DFT results

Task: estimate the PET-MAD-S 1.6+D3(BJ) (machine-learned potential) result for monoclinic Mo3S4Se2 [No. 8].
Answer: G_H 34.16 GPa, Young's modulus (Voigt–Reuss–Hill average) 82.00 GPa and VRH Poisson's ratio 0.200

Q: What does HSE06 give for monoclinic C5FeSe5 [No. 15]?
A: The conduction-band effective mass is 2.67 m_e.

Q: What does PET-MAD-S 1.6 (machine-learned potential) give for monoclinic Ga4AlSb5 [No. 8] (ε_biax = -1.6% in the (11-20) plane)?
A: The E(ε) − E(0) is 4.929 meV atom⁻¹ and the ⟨σ_∥⟩ (tension positive) is -1.732 GPa.

Task: estimate the r2SCANh result for monoclinic BaTa2S6 [No. 12] (ε_biax = -1% in the (100) plane).
Answer: calculated energy band gap 2.07 eV

Task: estimate the r2SCAN result for tetragonal Ta7Ru [No. 139].
Answer: average DOS within approximately ±0.2 eV of the Fermi level 0.823 states/eV per atom

Task: estimate the LDA result for FeTaTe3 [P21/m] (spins alternating (010) planes).
Answer: average DOS within approximately ±0.2 eV of the Fermi level 0.644 states/eV per atom and maximum site-projected spin moment 1.736 Bohr magnetons

Q: What does PBEsol give for cubic Ru3Cd7 [No. 229]?
A: The average DOS within approximately ±0.4 eV of the Fermi level is 0.686 states/eV per atom.

Task: estimate the mBEEF result for orthorhombic KAsS3 [No. 71] (remark: doubtful).
Answer: m_h* (harmonic average over directions) 1.196 m_e

Task: estimate the PBEsol result for tetragonal MgRuCo2C [No. 123] (ε_biax = -1.5% in the (001) plane).
Answer: unit-cell edge length a 3.718 Å, c lattice constant 3.997 Å, ρ_calc 7.670 g/cc, average distance from each atom to its closest neighbor 2.041 Å, shortest Ru–neighbor distance in the first coordination shell 1.998 Å and longest Ru bond length in the first coordination shell 1.998 Å

Task: estimate the rSCAN result for LiBSe2 [I-42d].
Answer: m_h* (harmonic average over directions) 0.388 m_e and median of the energy distribution of optical transitions 6.348 eV

Q: What does r2SCAN give for trigonal MnAs2O6 [No. 162]?
A: The volume per atom is 10.5 Å³/atom.

Task: estimate the r2SCAN result for orthorhombic TiNi6Al [No. 25] (fixed TiCu6Al cell).
Answer: reflectance (589 nm) 62.15 %, index of refraction at 589 nm 3.406, optical extinction coefficient at a wavelength of 589 nm 4.072, index of refraction at 193 nm 1.292 and optical extinction coefficient at a wavelength of 193 nm 2.094

Task: estimate the HSE06 result for orthorhombic Sc3Hf2TaIr6 [No. 65].
Answer: volume per atom 16.8 Å³/atom

Task: estimate the r2SCAN result for tetragonal Sc2GeTe [No. 122].
Answer: ρ_calc 3.762 g/cc, average distance from each atom to its closest neighbor 2.685 Å, unit-cell edge length a 6.342 Å, c lattice constant 12.74 Å and average Sc-site bond length (4 nearest neighbors) 2.758 Å

Q: What does LDA give for tetragonal NbWMn2 [No. 123] (ordering with P4/mmm symmetry, 67% of pairs unlike) (remark: doubtful: it includes the strain energy of another functional's geometry)?
A: The heat of formation is -0.01 eV atom⁻¹.

Task: estimate the r2SCAN result for monoclinic Ca2LaInS4 [No. 10] (ε_biax = -2.4% in the (001) plane).
Answer: longest In bond length in the first coordination shell 3.062 Å and ε_⊥ (normal to the (001) plane) 2.244 %

Task: estimate the WC result for CuAu-I-type MnRh (fixed VRh cell).
Answer: average DOS within approximately ±0.2 eV of the Fermi level 1.405 states/eV per atom, mean carrier speed at the Fermi energy 3.947 10⁵ m/s, spin polarization P close to the Fermi level 13.95 % and maximum site-projected spin moment 1.937 Bohr magnetons
In the lab, unstrained MnRh (tetragonal CuAu (L1_0) type, P4/mmm) shows an ordered moment of 2.3 μB (for Mn, 77 K, neutron diffraction).

Task: estimate the v2-sregTM result for trigonal ZrSnSe2Te2 [No. 164] (under biaxial strain of +3% in the (0001) plane, other dimensions fixed).
Answer: calculated energy band gap 0.00 eV

Q: What does HSE06 give for Pb3CdS2Se2 [R3m] (-2.25% biaxial strain in the (11-20) plane, other dimensions held)?
A: The calculated energy band gap is 0.89 eV.

Q: What does PBEsol give for tetragonal Y2NiAl4Ge2 [No. 139] (ε_biax = -3.6% in the (110) plane)?
A: The calculated energy band gap is 0.00 eV.

Q: What does vdW-DF3-opt2 give for NaPb2F5 [I4/mmm]?
A: The volume per atom is 17.2 Å³/atom.

Task: estimate the PBEsol result for monoclinic Zn3Sb2 [No. 12] (ε_biax = +1.2% in the (010) plane).
Answer: E(ε) − E(0) 1.803 meV atom⁻¹ and ⟨σ_∥⟩ (tension positive) 1.091 GPa

Task: estimate the r2SCAN result for BeGePSb [Cc].
Answer: average Ge-site bond length (4 nearest neighbors) 2.491 Å

Q: What does PBEsol give for Ca2AsH [P4/nmm]?
A: The volume per atom is 19.4 Å³/atom.